DFT results

[r2SCAN+U] VB2O4 (No. 15), 600 K: 50% quantile of the κL-weighted phonon frequency distribution for a 100 nm grain size = 179 cm⁻¹, 90% quantile of the κL-weighted phonon frequency distribution for a 100 nm grain size = 597 cm⁻¹